## InP(100)-(2×2), ending in P dimers with one H each, band of the bend of PH bonded to two In and P (the lower in wavenumber of 2 such; 4 modes per cell), 1.4 nm² cell
PBEsol results
harmonic wavenumber (intensity-weighted mean): 538 cm-1

## bare (0001)-oriented ruthenium surface, F atom (bonded to 3 Ru of the surface) of reacted SF4 (split into F3S (on Ru) and F (on Ru)), coverage = 0.99/nm2
r2SCAN ΔSCF on r2SCAN+rVV10 geometries results
remark: not checked against measurements; other products may be lower
core-level F 1s binding-energy shift (relative to F bonded to S in gaseous SF4, the mean over its unlike such atoms, after adding the adsorbate-free surface's work function): -5.80 eV
initial-state part of the F 1s shift (relative to F bonded to S in gaseous SF4, the mean over its unlike such atoms, after adding the adsorbate-free surface's work function): -1.68 eV
final-state (screening) part of the F 1s shift (relative to F bonded to S in gaseous SF4, the mean over its unlike such atoms, after adding the adsorbate-free surface's work function): -4.12 eV

## polar dissociation of an isolated NiFCl molecule to NiF⁺ and Cl⁻ by electron impact
B2GP-PLYP-D3(BJ)//ωB97X-D3(BJ) results
remark: not checked against measurements
thermochemical threshold energy at 0 K: 9.82 eV

## metal-to-metal interface of fcc Cu(111) with an interfacial C dose of 7.5 × 10¹⁴ at/cm², written from bottom to top, close-packed rows parallel, upper lead a twin of the lower
r2SCAN results
remark: an idealized interface; a lower structure may exist
mean Bader charge of the interlayer's C atoms: -0.49 e
shortest C-Cu distance: 1.90 Å

## ordered Hf₀.₅Zr₀.₅O₂ in Pc, monoclinic, Mnᵢ diffusion, an ordered alloy, path: the lowest for long-range travel along one line, charge 0
HSE06 results
remark: a change of spin could lower the barrier; a rival form or path lies close; not checked against measurements
migration volume (positive if pressure raises the barrier): 5.4 Å³

## gaseous ZnCl2(OH2), name: aquadichlorozinc
ωB97M-V without VV10//ωB97X-D3(BJ) results
dipole moment: 4.71 D

## wurtzite AlN in P63mc, B on Al's site next to interstitial N, in its lowest form at each charge
HSE06 results
remark: not checked against measurements
lowest principal value of the elastic dipole (positive if it expands the crystal) (charge -1, Fermi level at the valence band top): -8.4 eV
middle principal value of the elastic dipole (positive if it expands the crystal) (charge -1, Fermi level at the valence band top): -2.1 eV
highest principal value of the elastic dipole (positive if it expands the crystal) (charge -1, Fermi level at the valence band top): 14.0 eV

## Si-C bond breaking by H2O in the water-solvated Si(NH₂)₃-CH₂SiH₃ cluster model of SiCN, extra explicit H2O: 3, medium: pure water, mechanism: associative
PBE0-D3(BJ)/SMD//B3LYP-D4 results
remark: this method missed its lab check
Gibbs energy of the product complex relative to the separated reactants (25 °C): -94.3 kJ/mol

## clean RuAl(110) surface after uptake of 4.0 Cl atoms/nm², removal of one surface atom as Ru(g), in-plane supercell area: 1.00 nm2
RPBE//r2SCAN+rVV10 results
remark: not checked against measurements; an upper bound; r2SCAN+rVV10's magnetism here may be an artefact
removal energy (at the easiest site found, with any ligands taken from the surface): 6.28 eV

## O vacancy with added H near the interface of orthorhombic Hf0.5Zr0.5O2(100) on amorphous SiO2, orthorhombic Hf₀.₅Zr₀.₅O₂ side, distance to interface 1 = 0.3 Å
HISS results
remark: one site in one model; shallow levels aren't counted; the passivant doesn't stay bonded at the defect; includes a wider rearrangement of the stack; its depth differs with its charge
stable charge with the Fermi level at the VBM of orthorhombic Hf0.5Zr0.5O2: 3 e
stable charge with the Fermi level at the CBM of orthorhombic Hf0.5Zr0.5O2: -1 e

## the reaction SiBrCl3* → SiCl3* + Br* on Si-terminated C54-TiSi2(111)
optB88-vdW//rev-vdW-DF2 results
remark: the same calculation in rev-vdW-DF2 missed its lab check
activation barrier from the adsorbed reactant: 0.50 eV
energy of the transition state relative to the gas-phase reactant: -0.03 eV

## one antimony atom on free-standing monolayer 1H-MoS₂ with one molybdenum vacancy
HSE06+rVV10 on r2SCAN+rVV10 geometries results
remark: not checked against measurements; assumes that the spin changes freely; leaving the opening costs more
barrier to pass through the sheet from its deepest site: 2.96 eV

## Cl at the Ir(111)/β-Si₃N₄(0001) coincidence interface, 1 solute per 1.60 nm², 25:3 surface unit cell match, twist angle 30°, Si₃N₄ strain 3.2% and 3.2%
r2SCAN results
remark: this method missed its lab check; an idealized interface, with no sites tried inside the Si3N4; may not be fully relaxed; includes a transfer of charge that parted faces wouldn't have
Rice-Wang change in the work of separation per solute atom (negative if embrittling) (solute on the Si3N4 fracture surface): -2.32 eV
change in the work of separation per area (solute on the Si3N4 fracture surface): -0.23 J/m²

## La₂O₃ in P3̄m1, trigonal, A-type structure, in tension along [10-10], other stresses relaxed
r2SCAN results
transverse strain (along [-12-10], at 26.2% tensile strain): -7.3 %
transverse strain (along [-12-10], at 27.5% tensile strain): -6.3 %

## fluorinated β-Ga2O3(010), with 11.6 F per nm², ligand transfer F* + GaCl3 → Cl* + GaFCl2, which hands Cl to a top Ga atom (originally bonded to 3 F and 2 O), 1.37 nm² cell
r2SCAN+rVV10 results
remark: this method missed its lab check on barriers; a higher saddle may lie on the way; a lower path may exist; the surface is metastable, as it has a lower form
activation barrier (from the adsorbed state): 0.76 eV
transition-state energy (relative to the separated reactants): -1.24 eV
reverse barrier (from the adsorbed products): 0.30 eV

## perovskite-phase BaTiO₃ with Zr occupying 2 of the Ti sites in 8 formula units, stress-free SQS, one configuration, sp. gr. Cm, pseudocubic c ≥ b ≥ a
PBEsol on r2SCAN+rVV10 geometries results
remark: not checked against measurements
mean Born effective charge of Ti along a: 6.04 e
mean Born effective charge of Ti along b: 6.04 e
mean Born effective charge of Ti along c: 5.27 e
mean Born effective charge of O along a: -2.99 e
mean Born effective charge of O along b: -2.99 e
mean Born effective charge of O along c: -2.78 e